When PtTi3N2 (P63/mmc) is calculated with DFT-r2SCAN, the modulus of rigidity (G) is 115 GPa and the modulus of elasticity is 298 GPa.

We ran DFT-HSE06 on CaMg3Si4O12 (C2, No. 5) and found that its formation enthalpy is -2.97 eV per atom.

We ran Boltzmann equation in the hybrid HSE06 on SrBiFeTiO6 (R3, No. 146) (temperature: 300) and found that its phonon ⟨Γ/ω⟩ at room temperature (HSE06, BTE) is 4.09 % and its coherence fraction κC/κL at room temperature (HSE06, BTE) is 21.23 %.

We ran MPB, on r2SCAN with the gap of HSE06 on Ba8Zr3Sb4O24 (P-3m1) and found that its minimum wavelength for anomalous GVD in a waveguide is 579 nm.

We ran r2SCAN+U on Ge2VO6 (C2/c) and found that its formation enthalpy is -2.01 eV per atom.

We ran r2SCAN+rVV10 on VSiO3 (C2/c, No. 15) and found that its maximum on-site magnetic moment is 2.19 Bohr magnetons, its magnetisation μ0M is 0.00 T and its FM stabilisation energy against the most favourable competing order is -203 meV per magnetic atom.

When LaNi2Al5 (Immm, No. 71) is calculated with DFT-r2SCAN, the r2SCAN λ⟨ω²⟩ with spin-orbit correction where applied is 155 meV², the logarithmic average phonon frequency ω_log in r2SCAN, including any spin-orbit correction is 20.0 meV and the μ₀H_c(0 K) is 0 mT.

We ran DFT-r2SCAN on Fe5Al2B (I4/mcm, No. 140) and found that its density ρ is 6.29 g/cc, its formation energy with respect to competing phases is 140 meV atom⁻¹, its atomisation energy per atom is 4.69 eV per atom and its electronic density of states at the Fermi level N(EF) is 0.48 per eV per atom.

We ran Boltzmann equation in r2SCAN+U on LaMoO3 (Pnma, No. 62) (remark: without scattering by spins) and found that its ratio of maximum to minimum directional lattice thermal conductivity at room temperature from the Boltzmann transport equation with r2SCAN+U is 1.08, its lowest directional κL at room temperature (r2SCAN+U, phonon BTE) is 4.97 W/(m K) and its average lattice thermal conductivity at room temperature from the Boltzmann transport equation with r2SCAN+U is 5.22 W/(m K).

We ran r2SCAN+rVV10 on Y3Bi2Te (Immm, No. 71) and found that its minimum plasma frequency over polarization directions is 3.75 eV, its second-largest principal plasma energy ħω_p as a fraction of the largest is 0.98, its solar-weighted absorptance of a planar surface is 62 %, its luminous transmittance in daylight (10 nm film) is 39 %, its plasmonic figure of merit −ε′/ε″ at 1550 nm is 3.34 and its 1550 nm reflectivity is 85 %.

When Ti3Ge (I-4, No. 82) is calculated with r2SCAN, with independent particles, the film k at 365 nm is 2.51 and the film refractive index at 365 nm is 2.69.

We ran r2SCAN+U on Cu3ScO6 (Cmmm, No. 65) and found that its modulus of rigidity (G) is 79 GPa and its modulus of elasticity is 208 GPa.

We ran DFT-r2SCAN on Nd3PS2 (Immm, No. 71) and found that its incompressibility is 88 GPa.

When Sc2In4O9 (P-3c1, No. 165) is calculated with DFT-r2SCAN, the formation enthalpy is -2.48 eV per atom.

We ran r2SCAN+rVV10 on ordered Mg0.5Zn0.5S (Pna21, No. 33) and found that its pressure derivative of the average refractive index (dn/dP) is 1.54 10⁻³ per GPa, its maximum stress-optic coefficient is 10.36 per TPa, its maximum acousto-optical figure of merit n⁶p²/(ρv³) for longitudinal sound waves is 0.53 10⁻¹⁵ s³/kg and its highest value of the Brillouin figure n⁷p²/(ρv) is 44.0 10⁻⁹ m² s/kg.

We ran DFT-r2SCAN on TiCoGe (P-62m, No. 189) and found that its average volume per atom is 13.7 Å^3/atom.